r2SCAN+rVV10 predicts that Cd4OS3 (Pmn21) has a CB to CB+1 separation ΔE at the CBM k-point of 1.69 eV, a minimum splitting between the top two valence bands near the VBM of 0.00 eV, a minimum eigenvalue of the hole effective-mass tensor of 0.62 m₀, a hole effective mass in the heaviest direction of 2.22 m₀, a magnitude of the exchange splitting of the valence band edge of 0.00 eV and a splitting between the top two valence bands at the VBM of 0.06 eV.
r2SCAN gives the (11-2) facet of Al3Fe7 (C2/m) an electron work function of 4.75 eV.
r2SCAN+rVV10 predicts that the (0001) surface of Bi3Se2 (R-3m) has a surface energy per unit area of 0.33 J m-2.
r2SCAN gives the (10-14) surface of LaZrN2 (R-3m) a non-dissociative H2O adsorption energy with the r2SCAN functional of -0.76 eV.
the study of doping limits (r2SCAN, against HSE06's band edges) predicts that CdCu4S7Si2 (Cc) has a CBM energy minus n-type Fermi-level pinning energy of 1.74 eV, a p-type Fermi-level pinning energy above the valence-band maximum of 0.27 eV and a higher of the two doping limits, each measured into the gap from its band edge of 1.74 eV.
PBEsol gives Dy2FeN3 (Immm) a modulus of rigidity of 126 GPa and a modulus of elasticity of 312 GPa.
r2SCAN gives the (111) facet of Ga2NTi3 (P4132) a surface energy per unit area of 1.98 J m-2.
r2SCAN gives the (100) facet of Mo8O48RhSc15 (Fmm2) a surface energy per unit area of 0.93 J m-2.
r2SCAN predicts that the F interstitial (F_i) in CNTi2 (R-3m) has a binding energy of a single interstitial F atom of -1.74 eV, a volume occupied by a single inserted F atom of 12.8 Å^3 and a change in total magnetization of the cell upon insertion of one F atom of 0.00 μ_B.
TASK gives CaAl2O4 (P21/m) a theoretical E_g^dir − E_g (TASK) of 0.25 eV.
band alignment (HSE06, as a correction to r2SCAN+rVV10) gives the (110) facet of cubic gallium nitride a HSE06 driving force for photocatalytic H₂ evolution at pH 7 of 0.56 eV, an E(O₂/H₂O) − E_V (HSE06, pH 7) of 1.26 eV and a HSE06 limiting driving force for water splitting at pH 7 on the most stable surface of 0.56 eV.
r2SCAN gives the (101) surface of Hf2Nb2C3 (C2/m) an electron work function of 3.76 eV.